Calculated properties

With DFT (r2SCAN), we obtain for amorphous Hf53Sr47 oxide (remark: a learned potential made the glass) a static dielectric constant of 15.2. Calculations on amorphous Ta58Y25Hf10Al7 oxide with DFT (r2SCAN) (remark: a learned potential made the glass) yield a static dielectric constant of 17.2. Calculations on amorphous In43Sn31Mg26 oxide with DFT (r2SCAN) (remark: a learned potential made the glass) yield a static dielectric constant of 14.6. Calculations on amorphous zirconium titanium silicon yttrium oxide (Zr0.44Ti0.24Si0.17Y0.15O1.925) with DFT (r2SCAN) (remark: a learned potential made the glass) yield a static dielectric constant of 18.2.